Simulation summary

According to MACE-MPA-0 (machine-learned potential), Ba1 Pt3 in R-3m (uniaxial strain ε = -1.5% along [11-20]) (remark: without LO-TO splitting) has a highest phonon wavenumber at q = 0 (without LO–TO splitting) of 172 cm^-1.

At the r2SCAN+rVV10 level, Co1 Pt1 Se4 in P2/m (uniaxial strain ε = -3% along [010]) shows a DOS near EF (about ±0.2 eV) of 0.325 states/eV per atom, an E(ε) − E(0) of 7.379 meV atom⁻¹ and a longitudinal stress in uniaxial tension (+) or compression (−) of -3.882 GPa.

According to optB88-vdW, S2 Se1 Te1 Ti2 in P3m1 has a formation enthalpy of -1.3 eV/atom.

At the GGA-PBEsol level, Ca2 F1 N2 in C2/c ((001) in-plane biaxial strain of -1%) (remark: without LO-TO splitting) shows a highest phonon wavenumber at q = 0 (without LO–TO splitting) of 1279 cm^-1.

According to BLYP, Ba1 Cd1 Cu1 in P-6m2 has a DOS near EF (about ±0.2 eV) of 0.668 states/eV per atom, a Fermi velocity averaged over the Fermi surface of 5.494 10⁵ m/s, a modulus of rigidity (Hill average) of 13.37 GPa, an E_Hill of 35.87 GPa, a C11 of 64.02 GPa and a C12 of 40.27 GPa.

According to HSEsol, SnSi2Ge2 in Cm has a mean atomic volume of 23 A^3/atom.

At the PET-OMAD-S (machine-learned potential) level, Al2B2P3Sb in R3m (remark: without LO-TO splitting) shows a highest phonon wavenumber at q = 0 (without LO–TO splitting) of 730 cm^-1.

According to HSE, Ag1 Au1 Ca2 Te6 Y2 in Amm2 ((001) in-plane biaxial strain of -1%) has a calculated minimum direct band gap of 1.422 eV.

At the optB86b-vdW level, Li1 Mg1 O2 Rb1 in C2/m shows a calculated energy gap of 3.4 eV.

According to r²SCAN, D03 Cu₃Al ((111) in-plane biaxial strain of -1%) (remark: without LO-TO splitting) has a highest phonon wavenumber at q = 0 (without LO–TO splitting) of 315 cm^-1.

According to MS-B86bl, Nb1 W3 in Pm-3n has a mean atomic volume of 17 A^3/atom.

At the MACE-MPA-0 (machine-learned potential) level, Au1 Rh1 V1 W1 in Pmmm shows a lowest ω_opt(Γ) (< 0 if imaginary) of 54.00 cm^-1.